Computed values

hexagonal PtTe in P6₃/mmc (same cell size and shape as MgTe) was studied in HSEsol, where its calculated energy gap equals 0.00 eV. As measured, unstrained PtTe (orthorhombic) has a band gap of 0 eV (a metal, no gap).
Within PBEsol+D3, monoclinic C₂₂H₁₄N₂ in P2₁/c is found to have a calculated energy gap of 1.88 eV.
Within HSE06 hybrid DFT, cubic Ta₃Hg in Pm3̄n is found to have a calculated energy gap of 0.00 eV.
Within HSE06 hybrid DFT, TiMo4In in F-43m (on the lattice of TiFe4In) is found to have a calculated energy gap of 0.00 eV.
Within HSE06 hybrid DFT, B2 VRu (+2.4% uniaxial strain parallel to [111]) is found to have a calculated energy gap of 0.00 eV. Experiment gives unstrained VRu (CsCl type, Pm-3m) a band gap of 0 eV (a metal, no gap).
Within N12, tetragonal Hg₄SSeTe₂ in I4̄ (+1.6% (100) biaxial strain) is found to have a calculated energy gap of 0.00 eV.
Within HSE06 hybrid DFT, Ca2Nb2O7 in P21 is found to have a calculated energy gap of 4.60 eV. Measurements on Ca2Nb2O7 (phase not stated) find a band gap of 4.3 eV (powder).
Within r2SCAN meta-GGA, NbAg4 in C2/m is found to have a calculated energy gap of 0.00 eV.
rhombohedral TiNb₂Ru₄Al in R3̄m was studied in HSE06 hybrid DFT, where its calculated energy gap equals 0.00 eV.
PbSnTe2 in P4/mmm was studied in HSEsol, where its calculated energy gap equals 0.30 eV.
Within AM05+U+SOC, tetragonal BaCu₂Ga₂ in P4/nmm is found to have a calculated energy gap of 0.00 eV.
CrS2 in Fmm2 was studied in HSE06+D3(BJ), where its calculated energy gap equals 1.14 eV.